Simulation summary

Calculations on AgSbS16F6 (C2/c) (at 1.5 GPa) with r2SCAN+D3(BJ) yield a frequency of the lowest Γ-point optical mode (negative values denote imaginary frequencies) of 27.01 cm-1.